Calculated properties

When orthorhombic SnRu$_{5}$Sc$_{6}$ in #71 is calculated with HSE (remark: doubtful: it includes the strain energy of another functional's geometry), the energy of formation is -0.77 eV/atom.
When orthorhombic AlMo$_{4}$Si$_{3}$Ge$_{4}$ in #44 is calculated with r²SCAN+rVV10, the energy of formation is -0.28 eV/atom.
We ran HSE06+D3(BJ) on monoclinic BS$_{2}$ in #14 (remark: doubtful: it includes the strain energy of another functional's geometry) and found that its energy of formation is -0.53 eV/atom.
We ran PET-OMat-S (machine-learned potential) on SrYAuSe3 in Cmcm and found that its energy of formation is -1.48 eV/atom.
When monoclinic Sn$_{4}$Cu$_{2}$Sr$_{3}$ in #12 is calculated with BEEF-vdW (remark: doubtful: it includes the strain energy of another functional's geometry), the energy of formation is -0.45 eV/atom.
When tetragonal HfFe$_{2}$F$_{8}$ in #121 is calculated with SOGGA (remark: doubtful: it includes the strain energy of another functional's geometry), the energy of formation is -2.66 eV/atom.
When rhombohedral Al$_{3}$Ga$_{4}$P$_{3}$Sb$_{4}$ in #160 is calculated with r²SCAN, the energy of formation is -0.31 eV/atom.
We ran LDA on monoclinic Co$_{2}$Fe$_{8}$Si in #12 (remark: doubtful: it includes the strain energy of another functional's geometry) and found that its energy of formation is -0.04 eV/atom.